## Ga₃Al₃PSb₅ (Pmm2), antimony-site tin (site 4 of 5), 1/10 substitution
DFT-r2SCAN results
remark: doubtful
net μ_spin per cell: 0.111 μ_B
largest on-site spin moment: 0.018 μ_B

## InGa₂Al₄N₇ (R3m)
optB88-vdW results
theoretical largest gap near E_F: 1.396 eV
theoretical ε(lowest unoccupied) − ε(highest occupied): 1.396 eV